Simulation summary

[WC] ordered Sc0.5Al0.5N in No. 123: hole effective mass m_h* harmonically averaged over directions = 0.274 m0
[PBE] ordered Sc0.25In0.75N in No. 221: atomic volume = 12.7 Å³/atom
[PBEsol] ordered Hf0.5Zr0.5GeO4 in No. 82, -2% biaxial strain in the (001) plane: electron effective mass m* = 0.79 m0
[r²SCAN] RbCuMnF6 in P-1: magnetic moment per atom = 0.00 μB per atom
[BLYP] CrNiTe2 in R3m (remark: doubtful): E_f = 0.03 eV/atom
[PBEsol] wurtzite ZnTe in P63mc: crystallographic density D_x = 5.776 g/cm^3, average nearest-neighbor distance ⟨d_NN⟩ = 2.620 Å, a-axis length = 4.269 Å, c-axis length = 7.030 Å, mean distance d_avg of the 4 nearest atoms from the Te site = 2.622 Å; vs observed: a = 4.31, c = 7.09 Å (wurtzite, 298 K); ZnTe (zincblende, F-43m): density = 5.636 g/cm³
[PET-OMat-S (machine-learned potential)] hafnium vanadium oxide (HfVO4) in No. 7, -3% biaxial strain in the (001) plane: atomic volume = 10.6 Å³/atom
[LAK] BaSrHfSnO6 in F-43m: E_f = -3.17 eV/atom